According to r²SCAN ΔSCF on r²SCAN+rVV10 geometries, a surface Ir atom (bonded to 9 Ir, and to Cl of the adsorbate; 1.2 Å below the adsorbate-free surface's top heavy atom) beside intact adsorbed GaCl3 on Ir(111), with a quarter layer of O in fcc hollows (2×2) (coverage 0.98 per nm²) (remark: its lab check passed, but had no case like this; at best metastable, as a reacted form is lower) has an EB(Ir 4f7/2) (EF = 0, calibrated to one experimental line) of 60.44 eV, an Ir 4f7/2 relative binding energy (substrate line set to zero) of -0.37 eV, an Ir 4f7/2 CLS in the initial-state approximation, relative to the substrate peak of -0.42 eV and a final-state term of ΔEB(Ir 4f7/2) relative to the substrate peak of 0.05 eV.
According to optB88-vdW//rev-vdW-DF2, the reaction MoO2Br2* → MoO2Br* + Br* on Mo(110) precovered with 3.6 C2H5 per nm² (1.12 nm² cell) (remark: the same calculation in rev-vdW-DF2 missed its lab check on clean surfaces' barriers; the layer rearranges into a higher form than its reference, and a lower one may exist; the saddle has no imaginary mode on a rigid slab) has an energy barrier for the surface reaction from the adsorbed initial state of 0.40 eV.
According to RPBE//r²SCAN+rVV10, the reaction O-H* + SnBr4 → O-SnBr3* + HBr (first ligand exchange) on amorphous InGaZnO4 with 6.9 OH per nm² (1.16 nm² cell) (remark: r2SCAN+rVV10 missed its lab check on barriers; a higher saddle may lie on the way; a lower path may exist; no saddle was found; one patch of a glass that a learned potential made; other bonds change too) has an intrinsic activation energy (adsorbed state to transition state) of 0.63 eV and an overall activation energy (maximum energy increase from any state to any later state, including desorption) of 0.75 eV.
At the DFT (r2SCAN) level, the Cd interstitial in Nb4N3 (space group I4/mmm) shows a Bader charge on Cd of -0.63 e, a Cd magnetic moment of 0 Bohr magnetons, a defect relaxation volume of 18.2 Å^3, a closest Cd-Nb contact of 2.47 angstrom and a closest Cd-N contact of 3.09 angstrom.
At the hybrid DFT (HSE06) level, GaPtZr (space group P-62m) (remark: not checked against measurements; the lattice has imaginary phonons at 295 K in one or more functionals) shows a ballistic-limit conductance per cross-sectional area, current crossing the (0001) plane of 0.529 ×10¹⁵ S/m², a ballistic-limit conductance per cross-sectional area, current crossing the (10-10) plane of 0.0579 ×10¹⁵ S/m², a ballistic-limit conductance per cross-sectional area, current crossing the (11-20) plane of 0.0575 ×10¹⁵ S/m², a ballistic-limit conductance per cross-sectional area, current crossing the (10-11) plane of 0.457 ×10¹⁵ S/m² and an orientation-averaged ballistic conductance per unit area of 0.269 ×10¹⁵ S/m².
At the transition-state theory on r²SCAN+rVV10 level, an isolated Na atom on a single WS2 layer (remark: this method missed its lab check on barriers; only a scale, as the barrier is under 3 kT) shows a site-to-site jump frequency per path along the easiest direction at 100 °C of 2.2e+11 s⁻¹, a site-to-site jump frequency per path along the easiest direction at 250 °C of 4.4e+11 s⁻¹ and a site-to-site jump frequency per path along the easiest direction at 400 °C of 6.5e+11 s⁻¹.
According to harmonic transition-state theory on RPBE//rev-vdW-DF2, CO2(ads) → CO(ads) + O(ads) on tetragonal MoSi2(112) (Si termination, O precoverage 7.3 nm⁻²) (slab cell with a surface area of 1.24 nm²) (remark: the surface itself rearranges; the layer rearranges into a lower form than its reference; the layer has a lower arrangement that the search missed; counts from the reactant's rearranged layer; the top may be too high, as its layer is in a higher form than the reactant's; may include a further rebuilding of the surface; only an estimate, as no saddle converged) has a decadic logarithm of the forward rate coefficient in s⁻¹ at 200 °C of 0.1, a decadic logarithm of the forward rate coefficient in s⁻¹ at 300 °C of 2.3 and a decadic logarithm of the forward rate coefficient in s⁻¹ at 400 °C of 3.9.
At the DFT (r2SCAN) level, O-deficient site (V_O) with added F close to the a-ZrO2/a-Al2O3 interface (0.1 Å into the a-Al2O3 from interface 1) (remark: one site in one model; a metastable level in HSE06; the glass itself may hold the carrier; the defect moves or rebonds away from this site; includes a wider rearrangement of the stack; the same calculation in HSE06 missed its lab check) shows a trap energy ET − EV for the +1/0 transition, with respect to the a-ZrO2 valence band of 3.81 eV.
According to HSE06 ΔSCF on r²SCAN+rVV10 geometries, a surface O atom (bonded to 2 Hf, and to B of the adsorbate; level with the adsorbate-free surface's top heavy atom) beside intact adsorbed BF3 on clean monoclinic HfO2(-111) surface (adsorbed at a surface density of 0.76 × 10¹⁴ per cm²) (remark: its lab check passed, but had no case like this) has a binding energy Eb of the oxygen 1s level with respect to the vacuum level of the surface without adsorbates (calibrated to one measured line) of 536.19 eV and an O 1s relative binding energy (substrate line set to zero) of 0.71 eV.
According to r²SCAN+rVV10, a loss peak (mostly the antisymmetric C-H stretch of CH3 bonded to Si) in the infrared difference spectrum (after less before, reacting groups only, field normal to the surface, 20 cm-1 line width) of the step O-SiMe3* + AlCl3 → O-AlCl2* + SiMe3Cl (earlier: SiMe3(NMe2) binds at O-H and loses NMe2 as HNMe2) on α-cristobalite SiO2(101) with 4.9 single silanols per nm² (1.6 nm² cell) (remark: such values missed their lab check in r2SCAN+rVV10; the product may have lower forms) has a harmonic frequency of 3097 1/cm.
At the DD-r²SCAN level, Ca on the Zr site paired with Nb on the Zr site in monoclinic ZrO2 (space group P2_1/c) (charge-state-specific ground-state geometry) (remark: the pair may not be bound; the supercell may bias an open shell's anisotropy; not checked against measurements) shows a linear strain dependence of the formation energy under in-plane biaxial tension on (001), defect charge -3, Fermi level pinned at the valence band edge of -263 meV/% and a ∂E_form/∂ε for [100] uniaxial loading with free lateral relaxation, tensile strain positive, charge -3, Fermi energy at the VBM of -182 meV/%.
At the rev-vdW-DF2 level, N(ads) on the Ru (10-11) facet (most favorable site of the most weakly adsorbed atom at a surface coverage of 4.5 N atoms per nm² (3 per supercell), the rest left on the surface) shows a height of N relative to the top atomic plane of the clean surface of 1.14 angstrom, a d_min(N–Ru) of 1.93 angstrom, a distance from N to its nearest N neighbor in the adlayer of 3.59 angstrom and a Bader charge on N of -0.80 e.